Simulation summary

[rev-vdW-DF2] PF3 on CO-precovered Ru(0001) (5.7 CO/nm²), 1.59 nm² cell (remark: this method missed its lab check on clean surfaces): Ead (negative = bound) = -1.70 eV
[r²SCAN] a Ga dangling bond (backed by three N) near the interface of SiO2 on the polar faces of GaN, 0.7 Å into the GaN from interface 1, the Ga face, (0001), of GaN against SiO2, total charge 0, reaction: Ga• + H2 → Ga-H + H (remark: one path at one site in one model; the released atom ends up bonded, not free; not checked against measurements): transition-state energy relative to the isolated neutral dangling bond and gas-phase H2 = 1.17 eV, EFS − E(DB⁰) − E(H2, gas) = 0.53 eV, E(separated products) − E(separated reactants) = 1.28 eV
[RPBE//rev-vdW-DF2] the reaction H2O* → OH* + H* on Mo(110) precovered with 15.2 O per nm², 1.12 nm² cell (remark: the barrier may be too high, as the path starts above the reactants' lowest state; the surface itself rearranges; the layer rearranges into a higher form than its reference, and a lower one may exist): apparent activation barrier, referenced to the gas-phase reactant = 3.60 eV, difference in gas-referenced transition-state energy between the covered and clean surfaces (covered − clean) = 3.35 eV
[B2GP-PLYP-D3(BJ)//ωB97X-D3(BJ)] the gas-phase dissociation mmp → CH3OCH2C(CH3)2 + O, parent molecule: 1-methoxy-2-methyl-2-propoxyl radical (remark: not checked against measurements): bond dissociation energy at 0 K = 3.82 eV
[PBE0-D3(BJ)//ωB97X-D3(BJ)] gaseous PtO, name: platinum monoxide (remark: not checked against measurements; includes a large, rough spin-orbit shift): VEA = 2.07 eV, EA_ad = 2.08 eV, vertical photodetachment energy of the anion = 2.15 eV
[r²SCAN] amorphous Ga-Zn oxide (Ga:Zn = 1:5), Ga atom (with a share of the trapped electrons; neighbours O at 1.90, 1.93 and 1.97 Å; nearest metal Zn at 2.41 Å; 2.93 Å from the defect) at an O vacancy holding one H (charge -1; as H on metal; the missing O was bonded to 1 Ga and 2 Zn; nearest metals Zn at 1.8 Å, Zn at 2.1 Å, Zn at 2.7 Å, Zn at 2.7 Å and Ga at 2.9 Å) (remark: a learned potential made the glass; metals trap two of the electrons, and in HSE06 such forms are almost never as stable as charge +1): excess s-electron population in the atomic sphere over that of the same atom in the absence of the defect = 0.13
[r²SCAN] LiNbO3 (space group R3c), LiNbO3-type structure, in compression along [10-10], other stresses relaxed (remark: not checked against measurements; in r2SCAN an instability sets in before the peak; the crystal gives way abruptly): ideal strength in compression (first peak of true stress vs. strain) = 51.5 GPa, compressive engineering strain at peak stress = 22 %
[PBE0-D3(BJ)//ωB97X-D3(BJ)] gas-phase dissociative ionization e⁻ + BMe(OMe) → B(OMe) + CH3⁺ + 2 e⁻ (remark: not checked against measurements): thermodynamic threshold (T = 0 K) = 12.61 eV
[r2SCAN+rVV10] clean TiC(100), surface Ti atom (bonded to 6 C; 2.2 Å below the surface's top heavy atom; one of 13 alike): Ti-C bond length (min) = 2.14 Å, longest Ti-C bond distance = 2.20 Å
[transition-state theory with Eckart tunneling on ωB97M-V//ωB97X-D3(BJ)] the gas-phase protolysis SiHCl3 + H2O2 → SiHCl2OOH + HCl (remark: this method missed its lab check on rates): log10 of the high-pressure-limit rate constant (cm³ molecule⁻¹ s⁻¹) at 100 °C = -25.9, log10 of the high-pressure-limit rate constant (cm³ molecule⁻¹ s⁻¹) at 200 °C = -23.5, log10 of the high-pressure-limit rate constant (cm³ molecule⁻¹ s⁻¹) at 300 °C = -21.8, log10 of the high-pressure-limit rate constant (cm³ molecule⁻¹ s⁻¹) at 400 °C = -20.6
[harmonic transition-state theory on optB88-vdW//rev-vdW-DF2] reaction chain-C6* → 2 CCC* on Ni/Si-terminated NiSi(111), chain-C6: a chain of bare carbon atoms (remark: the same calculation in rev-vdW-DF2 missed its lab check on barriers; the surface itself rearranges; the barrier may be too low, as DFT didn't follow the whole path): log10(kf/s⁻¹) at 200 °C = -2.1, log10(kf/s⁻¹) at 300 °C = 0.6, log10(kf/s⁻¹) at 400 °C = 2.6, log10 of the backward rate constant in site⁻¹ s⁻¹ at 300 °C and unit coverages = -4.5
[G₀W₀@r2SCAN + r2SCAN relaxation energies] cubic Sc2O3 (space group Ia-3), Cu on Sc's site, on the 8a site with 6 O neighbours at a mean 2.12 Å (remark: less sure for a partly filled d or f shell; the host's gap may be too narrow; not converged with the cell's size; not checked against measurements): ε(1-/2-) − Ev = 4.61 eV